Calculated properties

Formula & Symmetry & Theory & Result \\
\hline
AlCa$_2$FeO$_3$P & P4/nmm & DFT-r2SCAN & mean Bader basin volume (Ca) 11.7 Å³; mean Bader basin volume (Fe) 11.4 Å³; mean Bader basin volume (Al) 3.4 Å³; mean Bader basin volume (P) 22.2 Å³; mean Bader basin volume (O) 14.0 Å³ \\
AsOF & P21/c & r²SCAN+rVV10 & mean Bader basin volume (As) 16.2 Å³; mean Bader basin volume (O) 15.0 Å³; mean Bader basin volume (F) 16.2 Å³ \\
Br$_8$PuSn$_2$Tl & P2/m & r²SCAN+rVV10 & hole mass (at 5° from [101]) 22 m_e \\
LaO$_6$RuSr$_2$ & P2$_1$/c & DFT-HSE06 & calculated least direct gap 2.71 eV \\